Calculations on the (100) surface plane of o-hafnium dioxide (space group Pca2$_{1}$, orthorhombic) (d$_{slab}$ = 7.9 Å) with DFT (LDA) yield an electron affinity of 3.40 eV. When HfO2 (phase not stated) is measured, the electron affinity is 2.5 eV.
With DFT-PBE, we obtain for the (11-20) surface of In2GaAlSb4 (space group R3m) (6.8 Å film) a ⟨d$_{NN}$⟩ of 2.753 Å, a separation of the film's two opposite outermost atomic planes of 5.303 Å and a shortest nearest-neighbor distance of 2.669 Å.